Calculated properties

Crystal	Symmetry	System	Method	Remark	Result
ordered In0.25Ga0.75As0.5Sb0.5	Cm	-	HSE06	doubtful: the gap is so narrow that the bands may be inverted	mh* (harmonic average over directions) 0.081 mₑ
InNiSb	F-43m	neutral In vacancy, 24-atom cell	optB88-vdW	doubtful	average DOS within approximately ±0.4 eV of the Fermi level 0.449 states/eV per atom
SrBi2HfS5O	P1	-	PBEsol	doubtful	electron band mass 0.82 mₑ
SrPt2Zn3	P6/mmm	neutral O interstitial, 36-atom cell	r2SCAN+D3(BJ)	-	average DOS within approximately ±0.4 eV of the Fermi level 0.316 states/eV per atom